PET-OMAD-S (machine-learned potential) gives CsPbICl₂ [P4/mmm, No. 123] a modulus of rigidity (Hill average) of 6.56 GPa, a Hill-averaged Young's modulus of 17.78 GPa, an ω_max(Γ) of the simulation cell of 116.6 cm^-1, a VRH Poisson's ratio of 0.355, a polycrystalline P-wave velocity of 2.546 km s⁻¹ and a polycrystalline shear wave velocity of 1.208 km s⁻¹.
MACE-MPA-0 (machine-learned potential) gives CaPbHfTiO6 [Pm] a modulus of rigidity (Hill average) of 46.90 GPa, a Hill-averaged Young's modulus of 124.4 GPa, an ω_max(Γ) of the simulation cell of 798.5 cm^-1, a VRH Poisson's ratio of 0.327, a polycrystalline P-wave velocity of 5.089 km s⁻¹ and a polycrystalline shear wave velocity of 2.582 km s⁻¹.
Stillinger-Weber (force field) gives Cd2Hg2SeTe3 [R3m] a modulus of rigidity (Hill average) of 18.15 GPa, a Hill-averaged Young's modulus of 47.94 GPa, a C11 of 71.36 GPa, a C12 of 32.89 GPa, a C13 of 29.79 GPa and a C33 of 73.15 GPa.
PET-MAD-S 1.6 (machine-learned potential) gives In₃Ga₂AlAs₃N₃ [P3m1, No. 156] a modulus of rigidity (Hill average) of 37.36 GPa, a Hill-averaged Young's modulus of 98.29 GPa, a C11 of 135.0 GPa, a C12 of 61.91 GPa, a C13 of 55.51 GPa and a C33 of 190.1 GPa.
SevenNet-l3i5 (machine-learned potential) predicts that Ta₂NbMo₄ [Fmm2, No. 42] has a modulus of rigidity (Hill average) of 32.20 GPa, a Hill-averaged Young's modulus of 92.20 GPa and a VRH Poisson's ratio of 0.432.
rev-vdW-DF2 predicts that half-Heusler LiCdAs [F-43m] (remark: doubtful) has a modulus of rigidity (Hill average) of 25.40 GPa, a Hill-averaged Young's modulus of 64.42 GPa, a C11 of 75.72 GPa, a C12 of 31.55 GPa, a C44 of 27.89 GPa and a VRH Poisson's ratio of 0.268.
PET-OMat-S (machine-learned potential) gives HfTa₂C₃ [P3̄m1, No. 164] a modulus of rigidity (Hill average) of 188.6 GPa, a Hill-averaged Young's modulus of 462.9 GPa, a C11 of 522.3 GPa, a C12 of 148.9 GPa, a C13 of 178.1 GPa and a C33 of 494.0 GPa.
PET-OMat-S (machine-learned potential) predicts that TiSi4C5 [R3m] has a modulus of rigidity (Hill average) of 112.8 GPa, a Hill-averaged Young's modulus of 283.2 GPa, a C11 of 412.4 GPa, a C12 of 99.08 GPa, a C13 of 64.75 GPa and a C33 of 451.7 GPa.